Formula	Space group	Method	Computed widest band gap in the vicinity of the Fermi level [eV]	Computed energy separation between the highest filled and lowest empty states [eV]
monoclinic BaHg2Si2Se7	#7	HSE06@PBE	1.885	1.885
monoclinic GeSi5	#12	GGA-PBEsol	0.252	0.252